Relaxed structures from a DFT study of the ligand transfer F* + SnCl4 → Cl* + SnFCl3, which hands Cl to a top Li atom (originally bonded to 5 F) on LiF(100)

They can include metastable forms and reference structures, such as a clean host or a free molecule. Learned potentials proposed many of the starting structures, and made any amorphous part.

A slab (Cl4F75Li75Sn), relaxed in r2SCAN+rVV10 with the first 60 atoms held:
155
Lattice="11.5842 0 0 -5.4514 10.2214 0 0 0 27.5" pbc="T T F"
F 0 0 6
F 2.726 0.682 6
F 5.452 1.363 6
F 8.177 2.044 6
F -0.681 2.726 6
F 2.045 3.407 6
F 4.77 4.088 6
F 7.496 4.77 6
F -1.363 5.451 6
F 1.363 6.133 6
F 4.089 6.814 6
F 6.814 7.496 6
F -2.044 8.177 6
F 0.682 8.859 6
F 3.407 9.54 6
Li 7.155 0.34 6.057
Li 9.881 1.022 6.057
Li 1.022 1.703 6.057
Li 3.748 2.385 6.057
Li 6.473 3.066 6.057
Li 9.199 3.748 6.058
Li 0.341 4.429 6.057
Li 3.066 5.111 6.057
Li 5.792 5.792 6.057
Li -3.066 6.473 6.057
Li -0.341 7.155 6.058
Li 2.385 7.836 6.057
Li 5.111 8.518 6.057
Li -3.748 9.199 6.057
Li -1.022 9.881 6.058
Li 0 0 7.998
F 7.155 0.341 8.009
Li 2.725 0.681 7.998
F 9.881 1.022 8.008
Li 5.451 1.363 7.999
F 1.023 1.704 8.008
Li 8.177 2.044 7.998
F 3.748 2.385 8.009
Li -0.682 2.725 7.998
F 6.474 3.067 8.008
Li 2.044 3.407 7.998
F 9.2 3.748 8.008
Li 4.77 4.088 7.998
F 0.341 4.429 8.008
Li 7.495 4.77 7.998
F 3.067 5.111 8.009
Li -1.363 5.451 7.998
F 5.793 5.792 8.008
Li 1.363 6.133 7.998
F -3.066 6.474 8.008
Li 4.088 6.814 7.998
F -0.34 7.155 8.008
Li 6.814 7.495 7.998
F 2.385 7.837 8.009
Li -2.045 8.177 7.998
F 5.111 8.518 8.008
Li 0.681 8.858 7.998
F -3.747 9.199 8.008
Li 3.407 9.54 7.998
F -1.022 9.881 8.008
F 11.577 0.004 10
Li 7.148 0.329 9.99
F 2.726 0.683 9.991
Li 9.891 1.013 9.991
F 5.462 1.366 10.002
Li 1.024 1.704 9.997
F 8.176 2.042 9.973
Li 3.749 2.382 10
F -0.691 2.721 9.997
Li 6.46 3.071 9.99
F 2.044 3.407 9.992
Li 9.205 3.757 9.983
F 4.777 4.084 9.999
Li 0.345 4.429 9.996
F 7.497 4.76 9.997
Li 3.066 5.112 9.996
F -1.368 5.443 9.992
Li 5.793 5.794 9.997
F 1.363 6.135 9.989
Li -3.069 6.476 9.995
F 4.091 6.816 9.992
Li -0.34 7.155 9.991
F 6.814 7.495 9.992
Li 2.391 7.837 9.999
F -2.042 8.178 9.988
Li 5.109 8.517 10.001
F 0.687 8.867 9.997
Li -3.746 9.199 9.996
F 3.405 9.551 10.002
Li -1.024 9.885 9.998
Li 8.172 2.036 11.846
F 7.176 0.375 12.029
Li 2.728 0.682 11.992
F 9.842 1.043 12.03
Li 5.46 1.368 12.024
F 1.019 1.703 11.975
F 3.751 2.389 11.979
Li -0.687 2.719 12
F 6.511 3.042 12.028
Li 2.043 3.408 11.989
F 9.179 3.713 12.004
Li 4.768 4.089 11.998
F 0.336 4.432 11.969
Li 7.493 4.762 12
F 3.064 5.113 11.971
Li -1.358 5.459 11.978
F 5.793 5.788 11.975
Li 1.365 6.137 11.986
F -3.061 6.47 11.969
Li 4.088 6.817 11.993
F -0.345 7.147 11.958
Li 6.816 7.496 11.99
F 2.39 7.841 11.973
Li -2.042 8.18 11.986
F 5.113 8.522 11.979
Li 0.679 8.853 11.983
F -3.744 9.197 11.971
Li 3.408 9.55 12.025
F -1.02 9.886 11.973
Li -5.451 10.22 11.999
Li 1.034 1.709 13.936
Li 3.735 2.382 13.944
F -0.707 2.75 13.936
Li 0.361 4.434 13.929
F 7.53 4.758 13.936
Li 3.064 5.115 13.937
Li 5.793 5.805 13.936
Li -3.069 6.491 13.928
Li -0.342 7.153 13.922
Li 2.389 7.82 13.942
Li 5.114 8.505 13.945
F 0.655 8.814 13.916
Li -3.743 9.198 13.936
Li -1.037 9.878 13.943
Li 7.087 0.224 14.037
F 2.728 0.684 13.977
F 5.452 1.372 13.986
F 2.036 3.404 13.979
Li 9.262 3.853 13.957
F 4.747 4.109 13.97
F -1.35 5.472 13.981
F 1.369 6.127 13.974
F 4.09 6.818 13.977
F 6.815 7.487 13.978
F -2.052 8.178 13.975
F 3.416 9.545 13.987
F -5.422 10.211 13.971
Li 9.982 0.971 14.076
Li 6.38 3.13 14.073
F 8.123 1.958 14.748
Cl 1.376 10.012 16.607
Cl 10.311 1.485 16.698
Cl 6.645 3.66 16.687
Sn 8.003 1.771 16.928
Cl 8.032 1.836 19.266

A slab (Cl4F75Li75Sn), relaxed in r2SCAN+rVV10 with the first 60 atoms held:
155
Lattice="11.5842 0 0 -5.4514 10.2214 0 0 0 27.5" pbc="T T F"
F 0 0 6
F 2.726 0.682 6
F 5.452 1.363 6
F 8.177 2.044 6
F -0.681 2.726 6
F 2.045 3.407 6
F 4.77 4.088 6
F 7.496 4.77 6
F -1.363 5.451 6
F 1.363 6.133 6
F 4.089 6.814 6
F 6.814 7.496 6
F -2.044 8.177 6
F 0.682 8.859 6
F 3.407 9.54 6
Li 7.155 0.34 6.057
Li 9.881 1.022 6.057
Li 1.022 1.703 6.057
Li 3.748 2.385 6.057
Li 6.473 3.066 6.057
Li 9.199 3.748 6.058
Li 0.341 4.429 6.057
Li 3.066 5.111 6.057
Li 5.792 5.792 6.057
Li -3.066 6.473 6.057
Li -0.341 7.155 6.058
Li 2.385 7.836 6.057
Li 5.111 8.518 6.057
Li -3.748 9.199 6.057
Li -1.022 9.881 6.058
Li 0 0 7.998
F 7.155 0.341 8.009
Li 2.725 0.681 7.998
F 9.881 1.022 8.008
Li 5.451 1.363 7.999
F 1.023 1.704 8.008
Li 8.177 2.044 7.998
F 3.748 2.385 8.009
Li -0.682 2.725 7.998
F 6.474 3.067 8.008
Li 2.044 3.407 7.998
F 9.2 3.748 8.008
Li 4.77 4.088 7.998
F 0.341 4.429 8.008
Li 7.495 4.77 7.998
F 3.067 5.111 8.009
Li -1.363 5.451 7.998
F 5.793 5.792 8.008
Li 1.363 6.133 7.998
F -3.066 6.474 8.008
Li 4.088 6.814 7.998
F -0.34 7.155 8.008
Li 6.814 7.495 7.998
F 2.385 7.837 8.009
Li -2.045 8.177 7.998
F 5.111 8.518 8.008
Li 0.681 8.858 7.998
F -3.747 9.199 8.008
Li 3.407 9.54 7.998
F -1.022 9.881 8.008
F 0 -0.001 9.992
Li 7.156 0.341 9.993
F 2.727 0.684 9.994
Li 9.88 1.022 9.993
F 5.452 1.365 9.995
Li 1.022 1.703 9.993
F 8.175 2.046 9.995
Li 3.749 2.387 9.995
F -0.682 2.725 9.992
Li 6.472 3.068 9.996
F 2.046 3.407 9.995
Li 9.199 3.747 9.994
F 4.77 4.09 9.997
Li 0.34 4.428 9.992
F 7.494 4.77 9.995
Li 3.068 5.111 9.996
F -1.363 5.45 9.99
Li 5.791 5.791 9.997
F 1.364 6.132 9.994
Li -3.066 6.472 9.993
F 4.09 6.813 9.996
Li -0.341 7.155 9.992
F 6.813 7.494 9.995
Li 2.386 7.836 9.994
F -2.045 8.177 9.992
Li 5.111 8.517 9.994
F 0.682 8.859 9.992
Li -3.748 9.2 9.993
F 3.408 9.54 9.992
Li -1.022 9.881 9.993
Li 0.001 0 11.988
F 7.158 0.341 11.974
Li 2.727 0.682 11.989
F 9.88 1.022 11.978
Li 5.452 1.363 11.986
F 1.021 1.7 11.975
Li 8.175 2.045 11.991
F 3.752 2.393 11.988
Li -0.682 2.723 11.986
F 6.466 3.071 11.99
Li 2.045 3.406 11.99
F 9.199 3.745 11.978
Li 4.769 4.093 11.998
F 0.338 4.428 11.973
Li 7.494 4.769 11.994
F 3.071 5.109 11.989
Li -1.363 5.45 11.986
F 5.789 5.788 11.991
Li 1.362 6.133 11.986
F -3.065 6.472 11.975
Li 4.088 6.815 11.996
F -0.343 7.155 11.972
Li 6.816 7.497 11.988
F 2.385 7.837 11.975
Li -2.044 8.177 11.984
F 5.112 8.519 11.977
Li 0.682 8.858 11.986
F -3.746 9.201 11.974
Li 3.408 9.54 11.987
F -1.023 9.879 11.972
Li 7.157 0.338 13.923
Li 9.881 1.02 13.932
Li 1.018 1.702 13.927
Li 3.742 2.373 13.942
Li 6.479 3.059 13.948
Li 9.2 3.745 13.932
Li 0.334 4.423 13.92
Li 3.045 5.12 13.948
Li -3.065 6.473 13.924
Li -0.343 7.152 13.924
Li 2.385 7.839 13.929
Li 5.111 8.522 13.931
Li -3.743 9.203 13.924
Li -1.018 9.876 13.922
F 0.001 0.002 13.988
F 2.727 0.679 13.99
F 5.453 1.351 13.962
F 8.175 2.041 13.994
F -0.685 2.723 13.986
F 2.037 3.397 13.972
F 7.502 4.765 13.979
F -1.361 5.449 13.988
Li 5.802 5.809 13.952
F 1.349 6.136 13.972
F 4.086 6.822 13.988
F 6.827 7.509 13.975
F -2.041 8.176 13.987
F 0.684 8.858 13.987
F 3.408 9.541 13.988
F 4.764 4.103 14.078
Cl 2.592 5.144 16.733
Cl 6.228 6.082 16.724
Cl 5.236 2.42 16.907
Sn 4.682 4.568 17.496
Cl 4.656 4.686 19.792

A slab (Cl4F75Li75Sn), relaxed in r2SCAN+rVV10 with the first 60 atoms held:
155
Lattice="11.5842 0 0 -5.4514 10.2214 0 0 0 27.5" pbc="T T F"
F 0 0 6
F 2.726 0.682 6
F 5.452 1.363 6
F 8.177 2.044 6
F -0.681 2.726 6
F 2.045 3.407 6
F 4.77 4.088 6
F 7.496 4.77 6
F -1.363 5.451 6
F 1.363 6.133 6
F 4.089 6.814 6
F 6.814 7.496 6
F -2.044 8.177 6
F 0.682 8.859 6
F 3.407 9.54 6
Li 7.155 0.34 6.057
Li 9.881 1.022 6.057
Li 1.022 1.703 6.057
Li 3.748 2.385 6.057
Li 6.473 3.066 6.057
Li 9.199 3.748 6.058
Li 0.341 4.429 6.057
Li 3.066 5.111 6.057
Li 5.792 5.792 6.057
Li -3.066 6.473 6.057
Li -0.341 7.155 6.058
Li 2.385 7.836 6.057
Li 5.111 8.518 6.057
Li -3.748 9.199 6.057
Li -1.022 9.881 6.058
Li 0 0 7.998
F 7.155 0.341 8.009
Li 2.725 0.681 7.998
F 9.881 1.022 8.008
Li 5.451 1.363 7.999
F 1.023 1.704 8.008
Li 8.177 2.044 7.998
F 3.748 2.385 8.009
Li -0.682 2.725 7.998
F 6.474 3.067 8.008
Li 2.044 3.407 7.998
F 9.2 3.748 8.008
Li 4.77 4.088 7.998
F 0.341 4.429 8.008
Li 7.495 4.77 7.998
F 3.067 5.111 8.009
Li -1.363 5.451 7.998
F 5.793 5.792 8.008
Li 1.363 6.133 7.998
F -3.066 6.474 8.008
Li 4.088 6.814 7.998
F -0.34 7.155 8.008
Li 6.814 7.495 7.998
F 2.385 7.837 8.009
Li -2.045 8.177 7.998
F 5.111 8.518 8.008
Li 0.681 8.858 7.998
F -3.747 9.199 8.008
Li 3.407 9.54 7.998
F -1.022 9.881 8.008
Li 7.154 0.338 9.998
F 2.731 0.69 9.994
Li 9.885 1.02 9.993
F 5.45 1.373 9.999
Li 1.02 1.706 9.997
F 8.173 2.047 9.996
Li 3.743 2.376 9.989
F -0.68 2.727 9.99
Li 6.485 3.06 9.99
F 2.054 3.411 9.999
Li 9.201 3.75 9.998
F 4.77 4.088 9.98
Li 0.339 4.427 9.998
F 7.486 4.767 9.999
Li 3.055 5.117 9.991
F -1.364 5.451 9.99
Li 5.798 5.801 9.989
F 1.367 6.13 9.996
Li -3.064 6.471 9.997
F 4.09 6.804 9.999
Li -0.345 7.158 9.993
F 6.809 7.487 9.994
Li 2.387 7.839 9.998
F -2.047 8.179 9.987
Li 5.108 8.518 9.997
F 0.682 8.86 9.99
Li -3.747 9.199 9.99
F 3.407 9.538 9.99
Li -1.019 9.88 9.998
F -5.449 10.22 9.987
Li 4.77 4.089 11.868
F 7.157 0.343 11.976
Li 2.719 0.671 11.98
F 9.89 1.016 11.964
Li 5.452 1.367 12.011
F 1.027 1.706 11.974
Li 8.195 2.034 11.982
F 3.766 2.415 12.02
Li -0.677 2.726 11.991
F 6.446 3.083 12.02
Li 2.047 3.409 12.009
F 9.198 3.745 11.975
F 0.342 4.432 11.975
Li 7.492 4.768 12.01
F 3.094 5.094 12.019
Li -1.367 5.451 11.991
F 5.774 5.762 12.02
Li 1.345 6.144 11.982
F -3.071 6.471 11.974
Li 4.088 6.81 12.011
F -0.35 7.161 11.964
Li 6.821 7.506 11.981
F 2.383 7.834 11.975
Li -2.046 8.178 11.989
F 5.11 8.512 11.974
Li 0.68 8.863 11.991
F -3.748 9.199 11.955
Li 3.409 9.536 11.99
F -1.022 9.886 11.974
Li -5.45 10.22 11.988
F 2.7 0.639 13.944
Li 9.892 1.015 13.934
Li 1.003 1.701 13.95
F 8.224 2.016 13.948
F 1.316 6.161 13.948
Li -3.046 6.476 13.949
Li -0.352 7.163 13.934
F 6.839 7.538 13.943
Li 5.104 8.537 13.95
Li -3.749 9.199 13.926
F 11.576 0.005 13.976
Li 7.162 0.322 13.95
F 5.449 1.381 13.968
Li 3.66 2.238 14
F -0.672 2.729 13.979
Li 6.624 2.976 13.996
F 2.061 3.414 13.968
Li 9.218 3.751 13.952
Li 0.323 4.426 13.95
F 7.479 4.763 13.968
Li 2.916 5.2 13.997
F -1.372 5.448 13.98
Li 5.88 5.94 14
F 4.091 6.796 13.968
Li 2.38 7.853 13.951
F -2.036 8.172 13.976
F 0.68 8.869 13.979
F 3.408 9.53 13.979
Li -1.016 9.863 13.951
F 4.769 4.088 14.511
Sn 4.77 4.088 16.552
Cl 3.556 2.065 16.769
Cl 6.79 2.876 16.787
Cl 2.751 5.301 16.788
Cl 5.983 6.112 16.768
